First-principles data

Formula	Space group	Case	Functional	Remark	Result
Zr2N	I41/amd, #141	-	DFT-PBEsol	-	formation energy per atom -1.40 eV/atom
Mg3Cd2HgTe6	Cm	+3% uniaxial strain along [100], other dimensions held	M06-SX	-	calculated VBM–CBM gap 1.81 eV
CsPo	Pbam, #55	+1% isotropic strain within the (001) plane	DFT-PBEsol	-	average electron effective mass 0.59 m0
Pd5NiGe4	Pm, #6	-	HSE12s	-	volume 15.3 Å³/atom
NbMn2Ga	Fm-3m, #225	AFM stacking of FM (111) layers	DFT-PBEsol	-	net magnetic moment μ 0.00 μB per atom
Sc2CrAuC	Cmmm	spins 120° spiral	DFT-r2SCAN	-	DOS within ~0.4 eV of EF 0.459 states/eV per atom; largest local magnetic moment (spin contribution) 2.238 Bohr magnetons
C18H16N4O2	P-1, #2	under 2 GPa	DFT (LDA)	doubtful	directionally averaged hole effective mass (harmonic mean) 3.396 m0
ZrSeTe	I212121, #24	-	DFT-PBEsol	-	formation energy per atom -0.68 eV/atom
Zr2TiPt4Si4	Immm	+2.4% uniaxial strain along [010], other dimensions held	r²SCAN+SOC	-	DOS within ~0.4 eV of EF 0.358 states/eV per atom
Bi2RuAlO6	R-3m, #166	using the Bi2RuFeO6 cell parameters	PBEsol+U	-	net magnetic moment μ 0.10 μB per atom
VWAl	P3m1, #156	-	PBEsol+DMFT	-	maximum long-time d-shell magnetic moment in the paramagnetic phase 0.161 Bohr magnetons; largest instantaneous d-shell magnetic moment 1.814 Bohr magnetons; quasi-particle mass in units of the bare band mass 1.184
TiGa7	Fm-3m, #225	-	r²SCAN+D3(BJ)-ATM	-	calculated VBM–CBM gap 0.00 eV
SiGeO4	Cmmm, #65	-	mBJ	-	directionally averaged hole effective mass (harmonic mean) 1.454 m0
Sr3CoBi2O9	P-3m1, #164	-	DFT-PBEsol	-	DOS within ~0.4 eV of EF 0.344 states/eV per atom; DOS spin polarization near EF -69.91 %; largest local magnetic moment (spin contribution) 0.981 Bohr magnetons
Hf3Mo2C3N2	I4/mmm, #139	-	DFT-r2SCAN	-	minimum optical phonon frequency ω_min at the Γ point (imaginary modes negative) -47.33 cm^-1
BaPbSnBiO6	F-43m	-	r²SCAN-L	-	volume 15.3 Å³/atom